Simulation summary

1. In3 La1 (space group I4/mmm): r2SCAN atomic volume 27.4 Å³/atom
2. Ca1 La2 Mn3 O9 (space group P-3c1): r2SCAN+U elastic constant C11 289 GPa, elastic constant C12 142 GPa, elastic constant C13 116 GPa, elastic constant C33 305 GPa, elastic constant C44 70.6 GPa, elastic constant C14 -19.1 GPa
3. RbLiZnCl4 (space group P21/m): r2SCAN+rVV10 mean Bader atomic volume of rubidium 28.0 Å^3, mean Bader atomic volume of lithium 3.8 Å^3, mean Bader atomic volume of zinc 12.2 Å^3, mean Bader atomic volume of chlorine 32.1 Å^3
4. Sr3Ru2Sn7 (space group Cmmm): r2SCAN formation energy -0.43 eV per atom
5. Cu1 Ni1 Pd6 (space group C2/m): r2SCAN net spin moment 0.31 Bohr magnetons per atom
6. Ni2 Rh1 Ta1 (space group Amm2): r2SCAN real part of the relative permittivity at 633 nm 11, optical dielectric constant (imaginary part, 633 nm) 37
7. Co1 Ru1 Sc1 Ti1 (space group F-43m): r2SCAN R at λ = 450 nm 53 %, R at λ = 550 nm 53 %, R at λ = 633 nm 51 %, R at λ = 650 nm 51 %
8. Co1 O2 (space group C2/m): r2SCAN+U+rVV10 max. atomic-sphere spin moment ms 1.04 μ_B, energy of the most stable non-altermagnetic spin configuration with respect to the most stable altermagnetic one -18 meV per magnetic atom
9. BaCuSb (space group P63/mmc): r2SCAN+rVV10 D(EF) 0.060 per eV per atom
10. Co1 Ir2 Ru1 (space group P4/mmm): r2SCAN formation energy 0.01 eV per atom
11. Au2 Bi1 Te1 (space group R-3m): r2SCAN+rVV10 NN Au–Te separation 2.87 Å, NN Au–Bi separation 2.93 Å
12. Li2 O1 (space group Fm-3m): GW (G0W0@r2SCAN) computed Eg^dir 8.72 eV, Z factor at the valence band edge 0.79, quasiparticle weight at the conduction band minimum 0.86
13. Ca2 La3 N6 Np1 (space group P-1): r2SCAN occupation n_5d per La atom 1.5, band center ε_5d − EF of occupied La states -2.54 eV, occupation n_4f per La atom 0.2, band center ε_4f − EF of occupied La states -2.01 eV, occupation n_6d per Np atom 1.8, band center ε_6d − EF of occupied Np states -3.00 eV
14. O6 Sn1 Te1 Tl2 (space group P-31c): r2SCAN+rVV10 electric field gradient Vzz at Tl -10.8 ×10²¹ V/m², ηQ(Tl) 0.00, electric field gradient Vzz at Sn 5.84 ×10²¹ V/m², ηQ(Sn) 0.00, electric field gradient Vzz at Te 3.31 ×10²¹ V/m², ηQ(Te) 0.00
15. Mg2 Rh5 Si3 (space group Cmc2_1): r2SCAN D(EF) 0.41 per eV per atom
16. Al2 Mg1 O16 Si6 (space group P1): r2SCAN shifted to the HSE06 gap n(589 nm) at 34° from the a axis 1.50, refractive index at 23° from [001] at a wavelength of 589 nm 1.51, refractive index for 589 nm light polarised at an angle of 37° to the b-axis 1.51
17. CsKBi2O4 (space group C2): r2SCAN shifted to the HSE06 gap optical absorption edge at 1 μm⁻¹ (direct transitions only) 3.66 eV, computed excess of the optical onset over the energy gap 0.47 eV, optical absorption edge at 10 μm⁻¹ (direct transitions only) 4.21 eV, coefficient of direct absorption for 589 nm light 0.00 per μm, limiting efficiency of a 0.5-micrometre-thick solar cell based on the direct absorption spectrum 1.3 %
18. Au3 La2 Sn6 (space group Cmcm): r2SCAN mean Bader atomic volume of lanthanum 23.4 Å^3, mean Bader atomic volume of gold 24.9 Å^3, mean Bader atomic volume of tin 26.9 Å^3
19. Na2Pb2(CO3)3 (space group Amm2): r2SCAN shifted to the HSE06 gap+SOC refractive index for 589 nm light polarised parallel to the a-axis 1.88, refractive index along the b axis at 589 nm 1.85, refractive index for 589 nm light polarised parallel to the c-axis 1.76
20. Ba3CaPt (space group P41): r2SCAN D(EF) 0.77 per eV per atom
21. Ag2 As1 S4 Sb1 (space group Imma): r2SCAN formation energy -0.12 eV per atom
22. CaPdAg3 (space group P21/m): r2SCAN electric field gradient Vzz at Ca -1.10 ×10²¹ V/m², ηQ(Ca) 0.49, unsigned quadrupole coupling constant (QCC) of Ca 1.09 MHz, frequency of the uppermost Ca NQR line 0.228 MHz, electric field gradient Vzz at Pd -3.71 ×10²¹ V/m², ηQ(Pd) 0.56
23. Ba2 S8 Zr3 (space group C2/m): HSE06 computed bandgap energy 2.38 eV
24. O3 Sc1 V1 (space group R-3): r2SCAN+U mean combined spin moment of each V atom and the polarization it induces 2 μ_B